P_C–H complex near the interface between SiO$_{2}$ and the polar faces of 4H-SiC, 3.8 Å into the 4H-SiC from interface 1, the Si face, (0001), of 4H-SiC against SiO2
functional: TASK
remark: one site in one model; a metastable level in HSE06; the passivant doesn't stay bonded at the defect; the same calculation in HSE06 missed its lab check
(+2/+1) charge transition level above the VBM of 4H-SiC: 1.72 eV
(+1/0) charge transition level above the VBM of 4H-SiC: 0.40 eV